[rev-vdW-DF2] SiBr2Cl2 on Si-terminated ZrSi2(021) (cell axes c < a < b) (remark: this method missed its lab check): adsorption energy, with more negative values meaning stronger binding = -0.45 eV, ΔE_form (ref. HCl(g), SiH4(g), HBr(g), H2(g)) = -3.52 eV
[RPBE//rev-vdW-DF2] Ir(CH2CHCH2)3 adsorbed on Ir(211) with a precoverage of 2.2 CH2CHCH2 nm⁻², periodic surface cell of 1.82 square nanometres (remark: the same calculation in rev-vdW-DF2 missed its lab check on clean surfaces): adsorption energy, with more negative values meaning stronger binding = 1.09 eV, adsorption energy relative to that on the clean surface (positive = destabilized) = 3.95 eV
[r2SCAN+rVV10//rev-vdW-DF2] CH3OH adsorbed on Si/Ti-terminated Ti5Si3(0001) (remark: the same calculation in rev-vdW-DF2 missed its lab check; run without spin, with rev-vdW-DF2's change with spin added; the program warned about an electronic state): adsorption energy, with more negative values meaning stronger binding = -1.19 eV, formation energy E_f with respect to gaseous CH4, H2O and H2 = 0.09 eV
[r2SCAN+rVV10//rev-vdW-DF2] Si2Cl6 adsorbed on Si-terminated TaSi2(10-12) precovered with 5.2 I per nm², 1.53 nm² cell (remark: the same calculation in rev-vdW-DF2 missed its lab check on clean surfaces): adsorption energy, with more negative values meaning stronger binding = -0.60 eV, adsorption energy relative to that on the clean surface (positive = destabilized) = -0.06 eV
[rev-vdW-DF2] TiI4 adsorbed on TiN(111) with a full monolayer of NH at the next N lattice sites, undissociated, 1.08 molecules/nm² (remark: not checked against measurements; an idealized termination): E_ad (negative values indicate attraction to the surface) = -1.10 eV
[RPBE//rev-vdW-DF2] CH3CH(CH3)NCHCH3/NiSi(010) (Ni/Si-terminated, axis convention b < a < c) (remark: the same calculation in rev-vdW-DF2 missed its lab check): adsorption energy, with more negative values meaning stronger binding = -0.80 eV, formation energy E_f with respect to gaseous CH4, NH3 and H2 = 4.43 eV
[r2SCAN+rVV10] aniline adsorbed on amorphous Ta2O5 with 4.7 OH per nm², undissociated, 0.79 molecules/nm² (remark: not checked against measurements; one small patch, and a learned potential made the glass; the surface is metastable, as it has a lower form): E_ad (negative values indicate attraction to the surface) = -1.33 eV
[RPBE//rev-vdW-DF2] SiHCl3 adsorbed on Si-terminated tetragonal MoSi2(112) precovered with 4.0 PF3 per nm², 1.24 nm² cell (remark: the same calculation in rev-vdW-DF2 missed its lab check on clean surfaces; an adsorbed state may be short-lived; the layer has a lower arrangement that the search missed; the search may have missed a lower arrangement of the layer): adsorption energy, with more negative values meaning stronger binding = 0.56 eV, adsorption energy relative to that on the clean surface (positive = destabilized) = 0.33 eV
[r2SCAN+rVV10//rev-vdW-DF2] CH3OH adsorbed on Mo(110) with a precoverage of 7.1 CO nm⁻², periodic surface cell of 1.12 square nanometres (remark: the same calculation in rev-vdW-DF2 missed its lab check on clean surfaces): adsorption energy, with more negative values meaning stronger binding = -1.27 eV, adsorption energy relative to that on the clean surface (positive = destabilized) = -0.31 eV
[rev-vdW-DF2] Hf(NEtMe)4 adsorbed on bare Ti(0001), undissociated, 0.64 molecules/nm² (remark: the same calculation in r2SCAN+rVV10 missed its lab check; at best metastable, as a reacted form is lower in r2SCAN+rVV10): E_ad (negative values indicate attraction to the surface) = -3.16 eV
[RPBE-D3//r2SCAN+rVV10] SiMe3(NMe2) adsorbed on Ge(100)-(2×1), with one SH and one H on each dimer, and every SH on the same side of the row, undissociated, 0.78 molecules/nm² (remark: not checked against measurements; at best metastable, as a reacted form is lower in r2SCAN+rVV10): E_ad (negative values indicate attraction to the surface) = -0.54 eV
[optB88-vdW//rev-vdW-DF2] chd adsorbed on Ru(0001) precovered with 1.3 cod per nm², 1.59 nm² cell, chd: 1,3-cyclohexadiene, cod: 1,5-cyclooctadiene (remark: the same calculation in rev-vdW-DF2 missed its lab check on clean surfaces; an adsorbed state may be short-lived): adsorption energy, with more negative values meaning stronger binding = -1.94 eV
[ωB97M-V//r2SCAN+rVV10] EtOH adsorbed on hydroxylated α-Al2O3(0001), with 5.1 terminal OH and 5.1 bridging OH per nm², coverage 0.73 per nm², intact (remark: not checked against measurements; a bond of the surface opens): E_ad (negative values indicate attraction to the surface) = -1.21 eV
[r2SCAN+rVV10//rev-vdW-DF2] I* on Si-terminated CoSi2(111) with PF3* preadsorbed at a coverage of 1.8 nm⁻², periodic surface cell of 1.12 square nanometres (remark: the same calculation in rev-vdW-DF2 missed its lab check on clean surfaces): adsorption energy, with more negative values meaning stronger binding = -2.59 eV, adsorption energy relative to that on the clean surface (positive = destabilized) = 0.05 eV
[RPBE] OH* on clean W2N(001) (tetragonal, β-Mo2N prototype), undissociated, 0.68 molecules/nm² (remark: the same calculation in r2SCAN+rVV10 missed its lab check; the clean slab may have lower forms; the surface is metastable, as it has a lower form; a bond of the surface opens): E_ad (negative values indicate attraction to the surface) = -3.73 eV
[ωB97M-V//r2SCAN+rVV10] pyridine adsorbed on hydroxylated tetragonal SrTiO3(001), SrO-ended, with 3.3 OH that bridge two Sr and 3.3 lattice OH per nm², undissociated, 0.83 molecules/nm² (remark: not checked against measurements; the real surface's reconstruction is left out; the surface is metastable, as it has a lower form): E_ad (negative values indicate attraction to the surface) = -0.84 eV